DFT results

Q: What does rev-vdW-DF2 give for the surface reaction H2O2(ads) → 2 OH(ads) on Ir(111) with CH2CHCH2 preadsorbed at a coverage of 2.9 nm⁻² (1.03 nm² cell) (remark: this method missed its lab check on clean surfaces' barriers; any barrier to entering the layer is left out)?
A: The transition-state energy relative to the gas-phase reactant is -0.53 eV.

Q: What does rev-vdW-DF2 give for the elementary step TiCl4* → TiCl3* + Cl* on the Al termination of Al3Ti(110) at 17.1 nm⁻² H precoverage (1.4 nm² cell) (remark: this method missed its lab check on clean surfaces' barriers; the search may have missed a lower arrangement of the layer)?
A: The transition-state energy relative to the gas-phase reactant is -1.14 eV.

Q: What does RPBE//rev-vdW-DF2 give for NH3* dissociation into NH2* + H* on the Mo(321) surface at an acac coverage of 1.8 nm⁻² (1.67 nm² cell, acac: acetylacetonate) (remark: the layer has a lower arrangement that the search missed; any barrier to entering the layer is left out)?
A: The transition-state energy relative to the gas-phase reactant is 0.16 eV.

Q: What does rev-vdW-DF2 give for the reaction Rh(acac)(cod)* → Rh(CH3C(O)CHC(CH2)O)(cod)* + H* on Rh(111) precovered with 11.4 Al per nm² (1.57 nm² cell, acac: acetylacetonate, cod: 1,5-cyclooctadiene) (remark: this method missed its lab check on clean surfaces' barriers; the layer has a lower arrangement that the search missed; the surface itself rearranges; the search may have missed a lower arrangement of the layer)?
A: The transition-state energy relative to the gas-phase reactant is -2.62 eV.

Task: estimate the r2SCAN+rVV10//rev-vdW-DF2 result for the reaction TiCl4* → TiCl3* + Cl* on Al-terminated γ-TiAl(110) precovered with 3.7 CH3CH(CH2)CH3 per nm² (1.37 nm² cell) (remark: the same calculation in rev-vdW-DF2 missed its lab check on clean surfaces' barriers; the barrier may be too high, as the path starts above the reactants' lowest state; the surface itself rearranges; the layer rearranges into a higher form than its reference, and a lower one may exist; may include a further rebuilding of the surface; any barrier to entering the layer is left out; the slab's lower magnetic state isn't used).
Answer: transition-state energy relative to the gas-phase reactant -0.34 eV

Q: What does RPBE//rev-vdW-DF2 give for the reaction HI* → H* + I* on Si-terminated MnP-type RhSi(011) (axes b < a < c) precovered with 8.8 I per nm² (1.58 nm² cell) (remark: the barrier may be too high, as the path starts above the reactants' lowest state; the barrier may be too low, as DFT didn't follow the whole path)?
A: The transition-state energy relative to the gas-phase reactant is 1.56 eV.

Q: What does optB88-vdW//rev-vdW-DF2 give for the reaction Si2Cl6* → SiCl2SiCl3* + Cl* on Si-terminated C54-TiSi2(111) precovered with 13.2 F per nm² (1.36 nm² cell) (remark: the same calculation in rev-vdW-DF2 missed its lab check on clean surfaces' barriers; the layer has a lower arrangement that the search missed; the surface itself rearranges; counts from the reactant's rearranged layer; the top may be too high, as its layer is in a higher form than the reactant's; the search may have missed a lower arrangement of the layer; may include a further rebuilding of the surface; the layer is metastable; the barrier may be too low, as DFT didn't follow the whole path)?
A: The transition-state energy relative to the gas-phase reactant is 0.58 eV.

Q: What does r2SCAN+rVV10//rev-vdW-DF2 give for the conversion of adsorbed dicarbonyl(cyclopentadienyl)ethylruthenium to Ru(C2H4)Cp(CO)2* + H* on Ru(0001) precovered by 5.0 C2H5 per nm² (1.59 nm² cell) (remark: the same calculation in rev-vdW-DF2 missed its lab check on clean surfaces' barriers; the layer rearranges into a higher form than its reference, and a lower one may exist; the search may have missed a lower arrangement of the layer; any barrier to entering the layer is left out)?
A: The transition-state energy relative to the gas-phase reactant is -0.48 eV.

Task: estimate the r2SCAN+rVV10//rev-vdW-DF2 result for SiH4* dissociation into SiH3* and H* on the Si-terminated (112) surface of tetragonal MoSi2 with 8.1 preadsorbed Cl atoms per nm² (1.24 nm² cell) (remark: the same calculation in rev-vdW-DF2 missed its lab check on clean surfaces' barriers; the layer has a lower arrangement that the search missed; the surface itself rearranges; the layer rearranges into a higher form than its reference, and a lower one may exist; may include a further rebuilding of the surface; a lower path, on which other bonds change too, may exist).
Answer: transition-state energy relative to the gas-phase reactant 0.90 eV and transition-state destabilization relative to the clean surface, both energies referenced to the gas (positive = less stable) 0.73 eV

Task: estimate the RPBE//rev-vdW-DF2 result for the dissociation of adsorbed SiCl3F into adsorbed SiCl2F and Cl on Ni/Si-terminated NiSi(010) (b < a < c setting).
Answer: transition-state energy relative to the gas-phase reactant 1.16 eV

Q: What does r2SCAN+rVV10//rev-vdW-DF2 give for the reaction SiH2I2* → SiH2I* + I* on Ru/Si-terminated CsCl-type RuSi(110) precovered with 12.3 F per nm² (0.97 nm² cell) (remark: the same calculation in rev-vdW-DF2 missed its lab check on clean surfaces' barriers; the layer has a lower arrangement that the search missed; the surface itself rearranges; counts from the reactant's rearranged layer; the top may be too high, as its layer is in a higher form than the reactant's; may include a further rebuilding of the surface; only an estimate, as no saddle converged; further bonds break past the saddle)?
A: The transition-state energy relative to the gas-phase reactant is 0.72 eV.

Q: What does RPBE//rev-vdW-DF2 give for the dissociation Ni(CH2CHCH2)2* → Ni(CH2CHCH2)(CH2CCH2)* + H* on the Ni-terminated δ-Ni2Si(100) surface (axis setting b < a < c) precovered with 22.9 Ni atoms per nm² (1.05 nm² cell) (remark: the program warned about an electronic state; only an estimate, as no saddle converged)?
A: The transition-state energy relative to the gas-phase reactant is -0.72 eV.

Task: estimate the RPBE//rev-vdW-DF2 result for the reaction Al(N(CH3)2)2(Cp)* → Al(N(CH3)2)2* + (Cp)* on Al/Cu-terminated η2-CuAl(001) (axes b < c < a) (remark: the barrier may be too low, as DFT didn't follow the whole path).
Answer: transition-state energy relative to the gas-phase reactant -0.54 eV

Task: estimate the RPBE//rev-vdW-DF2 result for the reaction Pt(CH3)2(CO)2* → Pt(CH3)2(CO)* + CO* on Si-terminated PtSi(011) (axes b < a < c) precovered with 3.8 N(CH3)2 per nm² (1.58 nm² cell).
Answer: transition-state energy relative to the gas-phase reactant 1.97 eV and transition-state destabilization relative to the clean surface, both energies referenced to the gas (positive = less stable) 1.55 eV

Q: What does r2SCAN+rVV10//rev-vdW-DF2 give for the reaction HCl* → Cl* + H* on Si-terminated IrSi(011) (axes b < a < c) precovered with 5.1 OH per nm² (1.57 nm² cell) (remark: the same calculation in rev-vdW-DF2 missed its lab check on clean surfaces' barriers; any barrier to entering the layer is left out)?
A: The transition-state energy relative to the gas-phase reactant is -0.36 eV.

Q: What does optB88-vdW//rev-vdW-DF2 give for the decomposition of AlI3* to AlI2* + I* over Al/Co-terminated CoAl(110) in the presence of preadsorbed atomic chlorine (6.6 atoms/nm²) (0.91 nm² cell) (remark: the same calculation in rev-vdW-DF2 missed its lab check on clean surfaces' barriers; the saddle has no imaginary mode on a rigid slab; the layer rearranges into a higher form than its reference, and a lower one may exist; any barrier to entering the layer is left out)?
A: The transition-state energy relative to the gas-phase reactant is -0.74 eV.